compound & symmetry & method & result \\
\hline
AuCu2Pd9 & P4/mmm, #123 & r2SCAN meta-GGA & NN Pd–Cu separation 2.70 Å; shortest Pd–Pd bond length 2.70 Å; NN Pd–Au separation 2.75 Å \\
Rh3IrPt4 & I4/mmm & r2SCAN meta-GGA & NN Ir–Pt separation 2.74 Å; NN Rh–Pt separation 2.74 Å \\
Sc5CrRu6 & Immm & r2SCAN meta-GGA & NN Cr–Ru separation 2.65 Å; NN Sc–Ru separation 2.67 Å \\
Al4Ga2IrLa & P4/mmm, #123 & r2SCAN meta-GGA & shortest Ga–Ga bond length 2.44 Å; NN Ir–Al separation 2.53 Å; NN La–Ga separation 3.25 Å \\
VPd3Te4 & P-43m, #215 & r2SCAN+rVV10 & NN Pd–Te separation 2.60 Å; NN V–Te separation 2.64 Å \\
AlNi8Lu3 & P63/mmc, #194 & r2SCAN meta-GGA & shortest Ni–Ni bond length 2.41 Å; NN Ni–Al separation 2.42 Å; NN Lu–Ni separation 2.81 Å \\
C10H12ClNO3S & P-1, #2 & r2SCAN+rVV10 & NN H–N separation 1.02 Å; NN C–H separation 1.08 Å; NN C–O separation 1.21 Å; shortest C–C bond length 1.39 Å; NN O–S separation 1.43 Å; NN C–Cl separation 1.73 Å \\
Pd12YLa3 & P4/mmm, #123 & r2SCAN meta-GGA & shortest Pd–Pd bond length 2.89 Å; NN Y–Pd separation 2.89 Å; NN La–Pd separation 2.95 Å \\
LiFeVP4O14 & P1, #1 & r2SCAN+U & NN P–O separation 1.49 Å; NN V–O separation 1.85 Å; NN Li–O separation 1.91 Å; NN Fe–O separation 1.97 Å \\
Ir2AlBa5O11 & Pnma, #62 & r2SCAN meta-GGA & NN Al–O separation 1.73 Å; NN Ir–O separation 1.92 Å; NN Ba–O separation 2.53 Å \\
AuLi7N2 & Cmmm, #65 & r2SCAN meta-GGA & NN Li–N separation 1.92 Å; NN Li–Au separation 2.79 Å \\
CePbNa2Se4 & P2/m, #10 & r2SCAN+rVV10 & NN Ce–Se separation 2.82 Å; NN Na–Se separation 2.96 Å; NN Pb–Se separation 3.02 Å \\
In3Ag2Mg3 & R32, #155 & r2SCAN meta-GGA & NN Mg–In separation 2.81 Å; NN Ag–In separation 2.94 Å \\
Fe2Co6Ca3Sr5O24 & P1, #1 & r2SCAN+U & NN Co–O separation 1.78 Å; NN Fe–O separation 1.84 Å; NN Ca–O separation 2.35 Å; NN Sr–O separation 2.45 Å \\
Mn6MgBa10O24F2 & P1, #1 & r2SCAN+U & NN Mn–O separation 1.68 Å; NN Mg–O separation 1.86 Å; NN Mg–F separation 1.91 Å; NN Ba–O separation 2.48 Å; NN Ba–F separation 2.69 Å \\
Ni2MoWP4 & P-6m2, #187 & r2SCAN meta-GGA & NN Ni–P separation 2.29 Å; NN Mo–P separation 2.46 Å; NN W–P separation 2.46 Å \\
AuPu(PO4)2 & C2/m & r2SCAN meta-GGA & NN P–O separation 1.53 Å; NN Au–O separation 1.93 Å; NN Pu–O separation 2.21 Å \\
La2MgCoSn & P4/mmm & r2SCAN meta-GGA & NN Mg–Co separation 2.51 Å; NN La–Co separation 2.57 Å; NN La–Sn separation 3.60 Å \\
C8H6ClNO4 & P-1, #2 & r2SCAN+rVV10 & NN C–H separation 1.08 Å; NN C–O separation 1.22 Å; NN O–N separation 1.22 Å; shortest C–C bond length 1.38 Å; NN C–Cl separation 1.72 Å \\
Sr2EuP2O8 & R-3m, #166 & r2SCAN meta-GGA & NN P–O separation 1.53 Å; NN Sr–O separation 2.44 Å; NN Eu–O separation 2.58 Å \\
FeCu6GeS8 & F-43m, #216 & r2SCAN meta-GGA & NN Fe–S separation 2.23 Å; NN Cu–S separation 2.25 Å; NN Ge–S separation 2.25 Å \\
AlMgY3 & Cmcm, #63 & r2SCAN meta-GGA & NN Y–Al separation 3.16 Å; NN Y–Mg separation 3.19 Å \\
Pd8GeBi2 & Immm & r2SCAN meta-GGA & NN Pd–Ge separation 2.40 Å; NN Pd–Bi separation 2.77 Å; shortest Pd–Pd bond length 2.80 Å \\
Cu2NaH3S2O10 & C2/m, #12 & r2SCAN meta-GGA & NN H–O separation 0.99 Å; NN S–O separation 1.45 Å; NN Cu–O separation 1.95 Å; NN Na–O separation 2.58 Å \\